Simulation summary

Li2CuAs in P63/mmc, #194, p-type carriers
functional: HSE06+SOC
300 K Seebeck coefficient when doped to 1e+18 carriers per cubic centimeter: 29 uV/K
300 K Seebeck coefficient when doped to 1e+19 carriers per cubic centimeter: 30 uV/K
300 K Seebeck coefficient when doped to 1e+20 carriers per cubic centimeter: 34 uV/K
300 K Seebeck coefficient when doped to 1e+21 carriers per cubic centimeter: 23 uV/K

K2SrCr2O8 in R-3m, #166, electrons in the conduction band
functional: HSE06+SOC
300 K Seebeck coefficient when doped to 1e+18 carriers per cubic centimeter: -728 uV/K
300 K Seebeck coefficient when doped to 1e+19 carriers per cubic centimeter: -530 uV/K
300 K Seebeck coefficient when doped to 1e+20 carriers per cubic centimeter: -333 uV/K
300 K Seebeck coefficient when doped to 1e+21 carriers per cubic centimeter: -147 uV/K

BiTeSe3 in P21/m, holes
functional: r2SCAN+SOC
remark: The undoped crystal's own electrons and holes change the coefficient by 10 μV/K or more up to 10²¹ per cm³ at 300 K, up to 10²¹ at 600 K and up to 10²¹ at 900 K, and the second set's often at heavier doping and lower temperature too. Those values, of which some even have their sign reversed, hang on the overlap, and on giving electrons and holes the same relaxation time. r2SCAN can close a real gap. HSE06 gives these bands no gap
300 K Seebeck coefficient when doped to 1e+18 carriers per cubic centimeter: -1 uV/K
300 K Seebeck coefficient when doped to 1e+19 carriers per cubic centimeter: -1 uV/K
300 K Seebeck coefficient when doped to 1e+20 carriers per cubic centimeter: 0 uV/K
300 K Seebeck coefficient when doped to 1e+21 carriers per cubic centimeter: 4 uV/K

Na2ZnV2O7 in P-421m, #113, electrons in the conduction band
functional: HSE06+SOC
remark: The electrons are so heavy that they may hop rather than move in bands, which the calculation assumes
300 K Seebeck coefficient when doped to 1e+18 carriers per cubic centimeter: -812 uV/K
300 K Seebeck coefficient when doped to 1e+19 carriers per cubic centimeter: -614 uV/K
300 K Seebeck coefficient when doped to 1e+20 carriers per cubic centimeter: -415 uV/K
300 K Seebeck coefficient when doped to 1e+21 carriers per cubic centimeter: -212 uV/K

Ca3MoO6 in R-3, #148, p-type carriers
functional: r2SCAN+SOC
remark: The holes are so heavy that they may hop rather than move in bands, which the calculation assumes
300 K Seebeck coefficient when doped to 1e+18 carriers per cubic centimeter: 777 uV/K
300 K Seebeck coefficient when doped to 1e+19 carriers per cubic centimeter: 579 uV/K
300 K Seebeck coefficient when doped to 1e+20 carriers per cubic centimeter: 380 uV/K
300 K Seebeck coefficient when doped to 1e+21 carriers per cubic centimeter: 180 uV/K

zinc selenite in Pnma, #62, p-type carriers
functional: r2SCAN+SOC
300 K Seebeck coefficient when doped to 1e+18 carriers per cubic centimeter: 678 uV/K
300 K Seebeck coefficient when doped to 1e+19 carriers per cubic centimeter: 480 uV/K
300 K Seebeck coefficient when doped to 1e+20 carriers per cubic centimeter: 286 uV/K
300 K Seebeck coefficient when doped to 1e+21 carriers per cubic centimeter: 125 uV/K

ZrAl3-type Pd3In, p-type carriers
functional: r2SCAN+SOC
remark: The undoped crystal's own electrons and holes change the coefficient by 10 μV/K or more up to 10²¹ per cm³ at 300 K, up to 10²¹ at 600 K and up to 10²¹ at 900 K, and the second set's often at heavier doping and lower temperature too. Those values, of which some even have their sign reversed, hang on the overlap, and on giving electrons and holes the same relaxation time
300 K Seebeck coefficient when doped to 1e+18 carriers per cubic centimeter: 5 uV/K
300 K Seebeck coefficient when doped to 1e+19 carriers per cubic centimeter: 5 uV/K
300 K Seebeck coefficient when doped to 1e+20 carriers per cubic centimeter: 4 uV/K
300 K Seebeck coefficient when doped to 1e+21 carriers per cubic centimeter: -3 uV/K

Rh8Zn5B4 in Cmmm, #65, p-type carriers
functional: r2SCAN+SOC
remark: The undoped crystal's own electrons and holes change the coefficient by 10 μV/K or more up to 10²¹ per cm³ at 300 K, up to 10²¹ at 600 K and up to 10²¹ at 900 K, and the second set's often at heavier doping and lower temperature too. Those values hang on the overlap, and on giving electrons and holes the same relaxation time. r2SCAN can close a real gap
300 K Seebeck coefficient when doped to 1e+18 carriers per cubic centimeter: 3 uV/K
300 K Seebeck coefficient when doped to 1e+19 carriers per cubic centimeter: 3 uV/K
300 K Seebeck coefficient when doped to 1e+20 carriers per cubic centimeter: 3 uV/K
300 K Seebeck coefficient when doped to 1e+21 carriers per cubic centimeter: 2 uV/K

La3BiO7 in Cmcm, #63, p-type carriers
functional: r2SCAN+SOC
300 K Seebeck coefficient when doped to 1e+18 carriers per cubic centimeter: 615 uV/K
300 K Seebeck coefficient when doped to 1e+19 carriers per cubic centimeter: 418 uV/K
300 K Seebeck coefficient when doped to 1e+20 carriers per cubic centimeter: 227 uV/K
300 K Seebeck coefficient when doped to 1e+21 carriers per cubic centimeter: 84 uV/K

BaGeN2 in Cmce, electrons
functional: HSE06+SOC
300 K Seebeck coefficient when doped to 1e+18 carriers per cubic centimeter: -356 uV/K
300 K Seebeck coefficient when doped to 1e+19 carriers per cubic centimeter: -171 uV/K
300 K Seebeck coefficient when doped to 1e+20 carriers per cubic centimeter: -49 uV/K
300 K Seebeck coefficient when doped to 1e+21 carriers per cubic centimeter: -48 uV/K

ZrNiH3 in Cmcm, #63, p-type carriers
functional: r2SCAN+SOC
remark: The undoped crystal's own electrons and holes change the coefficient by 10 μV/K or more up to 10²¹ per cm³ at 300 K, up to 10²¹ at 600 K and up to 10²¹ at 900 K, and the second set's often at heavier doping and lower temperature too. Those values hang on the overlap, and on giving electrons and holes the same relaxation time. r2SCAN can close a real gap
300 K Seebeck coefficient when doped to 1e+18 carriers per cubic centimeter: 1 uV/K
300 K Seebeck coefficient when doped to 1e+19 carriers per cubic centimeter: 1 uV/K
300 K Seebeck coefficient when doped to 1e+20 carriers per cubic centimeter: 1 uV/K
300 K Seebeck coefficient when doped to 1e+21 carriers per cubic centimeter: 1 uV/K

ilmenite-type magnesium metagermanate in R-3, #148, p-type carriers
functional: r2SCAN+SOC
300 K Seebeck coefficient when doped to 1e+18 carriers per cubic centimeter: 776 uV/K
300 K Seebeck coefficient when doped to 1e+19 carriers per cubic centimeter: 578 uV/K
300 K Seebeck coefficient when doped to 1e+20 carriers per cubic centimeter: 380 uV/K
300 K Seebeck coefficient when doped to 1e+21 carriers per cubic centimeter: 193 uV/K

PbTi3O7 in P21/m, #11, electrons in the conduction band
functional: HSE06+SOC
300 K Seebeck coefficient when doped to 1e+18 carriers per cubic centimeter: -706 uV/K
300 K Seebeck coefficient when doped to 1e+19 carriers per cubic centimeter: -507 uV/K
300 K Seebeck coefficient when doped to 1e+20 carriers per cubic centimeter: -310 uV/K
300 K Seebeck coefficient when doped to 1e+21 carriers per cubic centimeter: -120 uV/K

Ba5Au2O8 in I4/mmm, #139, electrons in the conduction band
functional: r2SCAN+SOC
300 K Seebeck coefficient when doped to 1e+18 carriers per cubic centimeter: -437 uV/K
300 K Seebeck coefficient when doped to 1e+19 carriers per cubic centimeter: -245 uV/K
300 K Seebeck coefficient when doped to 1e+20 carriers per cubic centimeter: -89 uV/K
300 K Seebeck coefficient when doped to 1e+21 carriers per cubic centimeter: -20 uV/K

LiB6C in Amm2, #38, p-type carriers
functional: r2SCAN+SOC
300 K Seebeck coefficient when doped to 1e+18 carriers per cubic centimeter: 511 uV/K
300 K Seebeck coefficient when doped to 1e+19 carriers per cubic centimeter: 320 uV/K
300 K Seebeck coefficient when doped to 1e+20 carriers per cubic centimeter: 152 uV/K
300 K Seebeck coefficient when doped to 1e+21 carriers per cubic centimeter: 59 uV/K

In2GeSe in I-42d, electrons
functional: HSE06+SOC
300 K Seebeck coefficient when doped to 1e+18 carriers per cubic centimeter: -109 uV/K
300 K Seebeck coefficient when doped to 1e+19 carriers per cubic centimeter: -35 uV/K